Calculated properties

crystal; space group; case; method; remark; result
NdCeMg4Si4; #139; -; SOGGA; -; magnetic moment 0.39 Bohr magnetons per atom
RhTa2Ti8; #2; -; HSE; -; N(E) within ~0.4 eV of EF 0.722 states/eV per atom
Zn5HgSe6; P1; -; PET-OMat-S+D3(BJ) (machine-learned potential); -; Debye temperature derived from elastic moduli 249.6 K
PbCs2Br4; #12; -; HSE; -; theoretical minimum direct band gap 3.877 eV
Ni2PtCo2; #139; -; GGA-PBEsol; -; "elastic constant C13 196.6 GPa; elastic constant C33 305.7 GPa; elastic constant C44 145.7 GPa; largest on-site spin moment 1.748 μB; ν (Hill average) 0.304; polycrystalline longitudinal sound velocity 5.590 km/s"
chalcopyrite copper aluminum telluride; -; Mo incorporated on the Al sublattice, 1 in every 8 substituted; MACE-MPA-0+D3(BJ) (machine-learned potential); -; substitutional energy 2.76 eV
Sn2Ga3PtY3; #189; (10-10) surface, 18.8 Å thick film; r²SCAN; -; workfunction 3.30 eV
CuPd3Fe; #63; (100) surface, 5.8 Å thick film; r²SCAN; -; "avg. NN distance rNN 2.555 Å; vertical distance between the film's topmost and bottommost nuclei 3.981 Å; shortest interatomic distance 2.517 Å"
SnIn2MgO6; #146; -; HSE; doubtful; hole conductivity effective mass (directional harmonic mean) 1.696 m₀
ordered MoS0.5Te1.5; #187; neutral antisite Mo on the Te sublattice (site 1 of 3), relative to the pure elements, supercell of 48 atoms; rVV10; doubtful; formation energy E_f 3.58 eV
Ga2InNi2; #164; -; mBEEF; doubtful: it includes the strain energy of another functional's geometry; formation enthalpy -0.34 eV per atom
Pd2O3 (palladium sesquioxide); #65; neutral C in an interstitial position, 30-site supercell, μ_Pd at the Pd-rich limit; GGA-PBEsol; -; formation energy E_f 1.88 eV